Simulation summary

| formula | space group | functional | volume per atom [Å^3/atom] |
|---|---|---|---|
| F9Ge4O3 | R3 | r²SCAN+rVV10 | 12.8 |
| AuBaScTe3 | Cmcm | DFT (r2SCAN) | 30.7 |
| C6ScTi2W3 | R3m | DFT (r2SCAN) | 10.4 |
| CoF6MgMn | P4_2nm | r²SCAN+U | 11.9 |